Simulation summary

SiH3(NMe2) adsorbed on Si(100)-(2×1), with one NH2 and one H on each dimer, and every NH2 on the same side of the row, coverage 0.85 per nm², intact; ωB97M-V//r²SCAN+rVV10 (remark: not checked against measurements); ΔE_ads (negative means binding) -0.45 eV
pyridine adsorbed on a free monolayer of h-BN, coverage 0.74 per nm², intact; ωB97M-V//r²SCAN+rVV10 (remark: not checked against measurements); ΔE_ads (negative means binding) -0.52 eV
AlEt3 adsorbed on amorphous SiO2 with 4.1 Si-CH3 per nm², coverage 0.69 per nm², intact; ωB97M-V//r²SCAN+rVV10 (remark: not checked against measurements; one small patch, and a learned potential made the glass; counts from the monomer, though the vapour can be largely dimers; at best metastable, as a reacted form is lower in r2SCAN+rVV10); ΔE_ads (negative means binding) -1.08 eV
SiMe2Cl2 adsorbed on fluorinated monoclinic HfO2(-111), with 18.3 F per nm², coverage 0.76 per nm², intact; HSE06-D3//r²SCAN+rVV10 (remark: not checked against measurements; the surface is metastable, as it has a lower form); ΔE_ads (negative means binding) -0.68 eV
PF3 adsorbed on the Si-precovered (15.4 nm⁻²), Co/Si-terminated (100) surface of CoSi, 1.56 nm² cell; rev-vdW-DF2 (remark: this method missed its lab check on clean surfaces; the layer is metastable); binding energy to the surface (negative if bound) -0.30 eV
F atom adsorbed on the amorphous Al2O3 surface at 7.2 OH/nm², coverage 0.90 per nm²; HSE06-D3//r²SCAN+rVV10 (remark: not checked against measurements; one small patch, and a learned potential made the glass; the surface is metastable, as it has a lower form; a bond of the surface opens); ΔE_ads (negative means binding) -2.22 eV; adsorption energy E_ads, with ½ E(F2) as the adsorbate reference -1.45 eV
AlCl3 adsorption on clean Ia-3 In2O3(111), coverage 0.56 per nm², intact; RPA@PBEsol//r²SCAN+rVV10 (remark: not checked against measurements; counts from the monomer, though the vapour can be largely dimers); ΔE_ads (negative means binding) -3.04 eV
SiH2(NMe2)2 adsorbed on Si0.5Ge0.5(100)-(2×1), with one H on each dimer atom, coverage 0.82 per nm², intact; ωB97M-V//r²SCAN+rVV10 (remark: not checked against measurements; one random arrangement of the alloy); ΔE_ads (negative means binding) -0.66 eV